compound	symmetry	system	theory	remark	result
CH3CNHCH2 adsorbed on Ru(0001)	-	-	rev-vdW-DF2	this method missed its lab check	formation energy (against CH4(g), NH3(g) and H2(g)) 2.12 eV
alpha-quartz SiO2	P3221	Pd on Si's site, net spin 1 μB at charge +1 and 2 μB at charge 0	DD-r2SCAN	the spin is unsure; a lower state was found; such values missed their lab check	emission width at 0 K (electron capture at charge +1) 0.57 eV; emission width at 0 K (hole capture at charge 0) 0.56 eV
one Cr atom on free-standing graphene with a divacancy whose 4 rim atoms each carry one H	-	-	rev-vdW-DF2 on r2SCAN+rVV10 geometries	not checked against measurements; assumes that the spin changes freely	barrier to pass through the sheet from where it lands 0.23 eV
Si(001)-(2×1) with no spectator adsorbates around the reaction site	-	reaction SH* → S* + H* (decomposition of an adsorbed fragment; the group's H moves to a surface Si atom that is two bonds from its site, and its S atom bonds to a surface Si atom that is two bonds from its site) at the two atoms of one dimer (Si-SH and Si-H), lateral cell area of 2.36 nm²	r2SCAN+rVV10	this method missed its lab check on barriers; a spin crossing wasn't calculated; its electronic state is in doubt	reverse barrier 1.11 eV
single Fe atom on unsupported 1H-phase WSe2 monolayer with one W atom removed	-	adsorbed from above, 80-atom sheet supercell	HSE06+rVV10 on r2SCAN+rVV10 geometries	-	highest filled level relative to the vacuum (on the atom's side) -5.17 eV; lowest empty level relative to the vacuum (on the atom's side) -4.55 eV
the reaction Co(Me-amd)2(g) + 2/3 Si3H8(g) → CoSi2(s) + 2 CH3NC(CH3)NCH2(g) + 11/3 H2(g)	-	Me-amd: N,N'-dimethylacetamidinate	ωB97M(2) with measured sublimation enthalpies and rev-vdW-DF2's formation energy of the solid	the same calculation in ωB97M-V missed its lab check	reaction enthalpy at 298 K -0.29 eV
Mo	No. 229	V solute substituting for Mo at the screw dislocation with Burgers vector 1/2⟨111⟩, 1/2⟨111⟩ dislocation, line along ⟨111⟩, one defect every 8.1 Å along the dislocation	RPBE on PBEsol geometries	the same calculation in r2SCAN missed its lab check in other metals; only the best place tried, as it's hardly bound or is repelled	binding energy to the dislocation (positive if they attract) 0.03 eV
4H-SiC	No. 186	Si_{i} defect, 4H polytype, charge -1, spin 1/2, about C1 symmetry, nucleus: Si with 4 C at 1.79 to 1.89 Å, 2.82 Å from the atom with the most spin	PBEsol on HSE06 geometries	this charge is never the stable one; the isotropic part lacks core polarization	isotropic ²⁹Si hyperfine coupling a -17.8 MHz; axial ²⁹Si hyperfine coupling b (A∥ = a + 2b) -1.88 MHz
amorphous In-Ga-Zn oxide (In:Ga:Zn = 1:1:2)	-	O atom (of those within 4 Å) whose 1s level changes most at an O vacancy (charge 0)	LAK with a full core hole on r2SCAN geometries	such values missed their lab check; a learned potential made the glass; some sites may ionize in a larger cell; some sites aren't minima in HSE06; some sites include a lasting rearrangement of the glass	shift of the centroid of the O K-edge absorption (relative to the same atom without the defect, mean over 16 sites) -0.01 eV; shift of the centroid of the O K-edge absorption (relative to the same atom without the defect, lowest of 16 sites) -0.37 eV; shift of the centroid of the O K-edge absorption (relative to the same atom without the defect, highest of 16 sites) 0.65 eV; scatter (1σ) of the shift of the centroid of the O K-edge absorption (over 16 sites) 0.23 eV
surface reaction CH2C(CH2)N_ads → CH2CN_ads + CH2_ads at the Ni/Si-terminated (111) surface of NiSi	-	-	rev-vdW-DF2	this method missed its lab check; the surface itself rearranges	activation barrier from the adsorbed reactant 1.95 eV
RhCl(PF3)2(a) → Rh(PF3)2(a) + Cl(a) on the Rh(211) facet	-	-	rev-vdW-DF2	this method puts whole depositions too far uphill; a bond is so stretched that an adsorbate may be little more than its pieces	reaction energy (each species adsorbed separately) -0.59 eV
perovskite CaTiO3 with 2 Y for Ti and 1 O vacancy in 8 formula units	-	lowest arrangement found, stress-free, space group P1, pseudocubic axes a ≤ b ≤ c	PBEsol on r2SCAN+rVV10 geometries	not checked against measurements	mean Born effective charge of Ti along a 5.62 e; mean Born effective charge of Ti along b 5.37 e; mean Born effective charge of Ti along c 4.73 e; mean Born effective charge of O along a -2.69 e; mean Born effective charge of O along b -2.63 e; mean Born effective charge of O along c -2.51 e
InGaZnO4	No. 10	P_{O} defect, cation-ordered model, O sublattice site surrounded by 2 Ga + 2 Zn at 2.03 Å on average, spin moment 0 μB at charge +1 and 1 μB at charge 0, higher-energy local minimum at charge +1	HSE06	one charge is never the lowest (negative U); from an extrapolated curve; such values missed their lab check	relaxation energy (charge 0, from the geometry of charge +1) 2.51 eV
surface-hydroxylated anatase TiO2(001) (4.7 OH_t/nm²)	-	O atom (in C6H15O3Ti; bonded to C and Ti, and to Ti of the surface) of the adsorbed product of the step O-Ti(OiPr)3* + H2O → O-Ti(OH)(OiPr)2* + iPrOH (earlier: Ti(OiPr)4 binds at O-H and loses OiPr as iPrOH), surface coverage 0.78 nm⁻²	r2SCAN on r2SCAN+rVV10 geometries	the real surface's full reconstruction is left out; the product may have lower forms	Bader charge of O (ground state) -1.17 e; Bader charge of O (with the core hole, counting its charge) -0.73 e; adsorbate's gain of Bader electrons with the core hole (which overstates the charge transfer) 0.30
β-Si3N4(0001) surface with OH and NH densities of 6.0 and 6.0 nm⁻², respectively	-	reaction O-H* + Mo(cht)(CO)3 → O-Mo(CO)3(cht·H)* (Mo(cht)(CO)3 = tricarbonyl(cycloheptatriene)molybdenum), slab cell with a surface area of 1.50 nm²	rev-vdW-DF2//r2SCAN+rVV10	not checked against measurements; the slab has a lower form	reaction energy (from the separated reactants to the adsorbed products) -0.35 eV
reaction AlH2(acac)* → AlH(acac)* + H* on Al/Ir-terminated IrAl(110)	-	acac: acetylacetonate	RPBE//rev-vdW-DF2	a bond is so stretched that an adsorbate may be little more than its pieces	activation barrier from the adsorbed reactant 0.18 eV
V atom in place of Mo in an isolated MoS2 monolayer (2H polytype) with both in-plane lattice constants expanded by 2%	-	-	HSE06	such values missed their lab check	transition level above valence band (0/-1) 0.71 eV; transition level below conduction band (0/-1) 1.05 eV; transition level relative to the vacuum level (0/-1) -5.57 eV
RhAl	Pm-3m	free-standing 0.63 nm thick (110) film, 3 atomic layers, with 8 N atoms/nm² adsorbed in an ordered layer on the top face	PBEsol on rescaled r2SCAN geometries	functionals differ widely on its moments	largest atomic magnetic moment 0.00 μB
monoclinic HfO2	-	Sn_{Hf}–H_{i} pair, charge 0, spin 1/2, about C1 symmetry, nucleus: O with 3 Hf at 2.12 to 2.22 Å and 1 Sn at 2.34 Å, 2.34 Å from the atom with the most spin	DD-PBE0 on HSE06 geometries	this charge is never the stable one	isotropic ¹⁷O hyperfine coupling a -48.5 MHz; axial ¹⁷O hyperfine coupling b (A∥ = a + 2b) -8.18 MHz; quadrupole coupling eQVzz/h of ¹⁷O -0.76 MHz; net spin on the atom (in its Voronoi cell) 0.064 electrons
zinc-blende InAs	F-43m	Er on In's site, neutral, 1e20 defects/cm³	PBEsol (partly with r2SCAN force constants) + T-matrix and Boltzmann transport	the same calculation in r2SCAN missed its lab check; the host's gap nearly or wholly closes in this functional	lattice thermal conductivity at 300 K (free paths limited by boundaries to 20 nm) 2.58 W/(m K); lattice thermal conductivity at 300 K (free paths limited by boundaries to 100 nm) 4.64 W/(m K); lattice thermal conductivity at 300 K (free paths limited by boundaries to 1000 nm) 7.61 W/(m K)
BN	No. 216	P_{i} defect, q = +1, no scattering by free electrons or holes	r2SCAN + T-matrix and Boltzmann transport	this method missed its lab check on dopants that give free carriers; the defect's scattering is probably a little low; rough, as it's largely extrapolated to long waves	lattice thermal conductivity at 300 K (1e21 defects/cm³) 72.2 W/(m K)
atomic carbon on Ta(110)	-	C at 1.6 at./nm², strongest binding site	RPBE on rescaled rev-vdW-DF2 geometries	the same calculation in rev-vdW-DF2 missed its lab check on pure metals	adsorption energy (C taken from gaseous CH4 minus 2 H2, negative if exothermic) 0.30 eV
gas-phase dissociative ionization e⁻ + Si(SiMe3)Cl2 → Si(SiMe3)Cl + Cl⁺ + 2 e⁻	-	-	ωB97M-V//ωB97X-D3(BJ)	not checked against measurements	thermochemical threshold energy at 0 K 16.66 eV
the reaction CNH* → CN* + H* on Si-terminated TiSi(210) (axes b < c < a)	-	-	harmonic transition-state theory on rev-vdW-DF2	this method missed its lab check on barriers	log10 of the forward rate constant in s⁻¹ (200 °C) 4.5; log10 of the forward rate constant in s⁻¹ (300 °C) 6.2; log10 of the forward rate constant in s⁻¹ (400 °C) 7.4; log10 of the backward rate constant in s⁻¹ (300 °C, per site at unit coverages) 4.7
amorphous In-Ga-Zn oxide (In:Ga:Zn = 5:1:3)	-	O atom (bonded to 3 In; 3.02 Å from the defect) at an O vacancy (charge +2; the missing O was bonded to 2 In and 2 Zn; nearest metals Zn at 2.3 Å, In at 2.6 Å, Zn at 2.8 Å, In at 2.8 Å and Ga at 3.1 Å)	r2SCAN	such values missed their lab check; a learned potential made the glass; includes a lasting rearrangement of the glass	quadrupole coupling C_Q of ¹⁷O 4.30 MHz; field-gradient asymmetry η 0.46
surface reaction Al(CH3)2* + RuCl2(CO)3* ⟶ Al(CH3)2Cl* + RuCl(CO)3* on the Al-terminated RuAl(100) slab	-	-	harmonic transition-state theory on RPBE//rev-vdW-DF2	close to its periodic image, so may depend on the cell's size; no saddle, as the path falls straight to the products	log10 of the forward rate constant in s⁻¹ (200 °C, per site at unit coverages) 11.1; log10 of the forward rate constant in s⁻¹ (300 °C, per site at unit coverages) 11.3; log10 of the forward rate constant in s⁻¹ (400 °C, per site at unit coverages) 11.4; log10 of the backward rate constant in s⁻¹ (300 °C, per site at unit coverages) 4.8
Co(CH2CHCH2)(CO)3 + SiH2Cl2 → CoCl(CO)3 + SiH2ClCH2CHCH2 (gas-phase ligand exchange)	-	-	ωB97M-V//ωB97X-D3(BJ)	not checked against measurements	activation enthalpy at 298 K (from separated reactants, triplet path) 107.6 kJ/mol
bare W(110) surface	-	reaction Hf(NMe2)4 → C8H23HfN4* + H* (by C-H scission; Hf(NMe2)4 = tetrakis(dimethylamido)hafnium) at a full inhibitor layer of N,N-dimethylaniline (bound by PhNMe2 → C8H10N* + ½ H2; 2.0 per nm²), surface cell area 1.48 nm², p = 10 Pa	transition-state theory on rev-vdW-DF2//r2SCAN+rVV10	not checked against measurements; assumes that the H is carried off; with estimated vibrations	log10 of the net rate per site in s⁻¹, ignoring competing reactions (150 °C) -14.0; log10 of the net rate per site in s⁻¹, ignoring competing reactions (250 °C) -12.6; log10 of the net rate per site in s⁻¹, ignoring competing reactions (350 °C) -11.6
electron-induced dipolar dissociation of gaseous CH3CF=CH2 into H⁻ and CH2CFCH2⁺	-	parent molecule: 2-fluoropropene	r2SCAN-D4//ωB97X-D3(BJ)	not checked against measurements	thermochemical threshold energy at 0 K 11.55 eV
reaction AlH(Cp)* → AlH* + (Cp)* on Al-terminated θ-CuAl2(001)	-	-	r2SCAN+rVV10//rev-vdW-DF2	the same calculation in rev-vdW-DF2 missed its lab check	activation barrier from the adsorbed reactant 0.38 eV
wurtzite AlN co-doped with 4.17% C and 4.17% O on the anion sublattice	-	unstrained single-domain Al48C2N44O2 supercell	PBEsol	not checked against measurements	piezoelectric constant e33 1.68 C/m²; piezoelectric constant e31 -0.65 C/m²; piezoelectric constant e15 -0.33 C/m²; piezoelectric constant e31,f of a clamped film -1.18 C/m²
B2 TiOs	-	r2SCAN lattice parameters and atomic positions	HSE06	-	product ρλ of resistivity and mean free path (constant mean free path) 34.1 ×10⁻¹⁶ Ω m²